Simulation summary

r2SCAN ΔSCF on r2SCAN+rVV10 geometries run on bare monoclinic HfO2(001), surface Hf atom (bonded to 5 O, and to F of the adsorbate; 0.9 Å below the adsorbate-free surface's top heavy atom; one of 2 alike) beside reacted F2 (split into 2 × F (on Hf)), coverage 0.95 per nm² (remark: its lab check passed, but had no case like this; the surface is metastable, as it has a lower form; its calibration, in a metal, may not carry over; other products may be lower; less sure for a transition metal in a compound) finished: Hf 4f7/2 core-level binding energy (CLBE, from the surface's pre-adsorption vacuum level, aligned to one measured peak) = 22.47 eV